Computed values

LaTiAl2O6 (R32) by DFT (PBE) → magnetic moment 0.10 Bohr magnetons per atom
H2CdGeO4 (Pm), -1% biaxial strain parallel to (001) by MACE-MPA-0 (machine-learned potential) → E_strain 1.223 meV per atom, direction-averaged in-plane stress σip (positive for tension) -2.102 GPa
PdCdGa4Bi4 (C222), at 4.5 GPa by DFT (PBE) → mean density of states in a window of roughly ±0.2 eV centred on EF 0.443 states/eV per atom
cristobalite-like BPO4 by DFT (PBEsol) → Hill shear modulus 59.34 GPa, Young's modulus (Voigt–Reuss–Hill average) 131.6 GPa, single-crystal elastic constant C11 144.5 GPa, single-crystal elastic constant C12 -38.82 GPa, single-crystal elastic constant C13 42.88 GPa
WHfTe4, ultrathin sheet by r2SCAN meta-GGA → E_vac − EF 5.21 eV
LaCoAgSi2 (I-4m2) by PET-OMat-S (machine-learned potential) → lowest optical phonon frequency at Γ (imaginary shown as negative) 113.1 cm-1
PtNiTe2 (R3m) by PBE+D3(BJ) → cell length a 3.881 angstrom, cell length c 18.93 angstrom, density 10.27 g/cm3, nearest-neighbor distance averaged over all atoms 2.539 angstrom, smallest first-neighbour distance of platinum 2.589 angstrom, longest center-to-vertex distance in the Pt coordination polyhedron 2.610 angstrom
W3Mo (P2/m) by r2SCAN meta-GGA → mean density of states in a window of roughly ±0.2 eV centred on EF 0.437 states/eV per atom, average band velocity magnitude at EF 7.868 10⁵ m/s
WCrO6 (P4mm) by revTPSS (remark: doubtful: the gap is so narrow that the bands may be crossed or inverted) → computed band-gap energy 0.02 eV
ordered Sr0.5Ca0.5AlO3 (P4/mmm), at a pressure of 9 GPa by DFT (PBE) → ΔV/V0 -5.093 %
As8Te9 (R-3m) by r2SCAN+D3(BJ) → mean density of states in a window of roughly ±0.4 eV centred on EF 0.155 states/eV per atom
InS, ultrathin sheet by DFT (PBE) → VBM depth below vacuum 6.36 eV